First-principles data

| crystal | space group | case | theory | remark | maximum zone-center phonon frequency (no LO-TO splitting) [cm^-1] |
|---|---|---|---|---|---|
| CdLaLuSiO6 | R3 | on the lattice of MgLaLuSiO6 | r2SCAN meta-GGA | without LO-TO splitting | 858 |
| Cu2 Pd1 | C2/m | at 2 GPa | r2SCAN meta-GGA | without LO-TO splitting | 250 |